DFT results

Task: estimate the r2SCAN+rVV10 result for the platinum diselenide (0001)/tantalum (110) interface.
Answer: interface separation energy 2.24 J m⁻², shortest nearest-neighbour distance across the interface 2.55 Å and contact potential difference 0.000140 eV

Q: What does r2SCAN+rVV10 give for the arsenic triselenide (010)/potassium bismuth sulfide (10-14) interface?
A: The interface separation energy is 0.364 J m⁻², the shortest nearest-neighbour distance across the interface is 3.18 Å and the interface dipole Δ is 0.566 eV.

Task: estimate the r2SCAN+rVV10 result for the TiP₂S₆ (110)/titanium dioxide (110) (P4₂/mnm) interface.
Answer: interface separation energy 0.0934 J m⁻², shortest nearest-neighbour distance across the interface 1.62 Å and interface dipole Δ 0.134 eV

Q: What does r2SCAN+rVV10 give for the zinc selenide (100)/strontium peroxide (001) interface?
A: The interface separation energy is 0.438 J m⁻², the shortest nearest-neighbour distance across the interface is 2.16 Å and the interface dipole Δ is 1.24 eV.

Q: What does r2SCAN+rVV10 give for the bismuth selenide (0001)/barium peroxide (110) interface?
A: The interface separation energy is 0.369 J m⁻², the shortest nearest-neighbour distance across the interface is 3.34 Å and the interface dipole Δ is 1.45 eV.

Q: What does r2SCAN+rVV10 give for the YCuS₂ (100)/hexagonal molybdenum disulfide (0001) interface?
A: The interface separation energy is 0.216 J m⁻², the shortest nearest-neighbour distance across the interface is 3.09 Å and the interface dipole Δ is -0.0613 eV.

Q: What does r2SCAN+rVV10 give for the titanium (10-10)/aluminum phosphide (110) interface, fit 3 (remark: this method failed a lab check: work of separation)?
A: The interface separation energy is 3.04 J m⁻².

Task: estimate the r2SCAN+rVV10 result for the YPt₃ (110)/barium metaplumbate (001) interface (remark: this method failed a lab check: work of separation).
Answer: interface separation energy 3.03 J m⁻²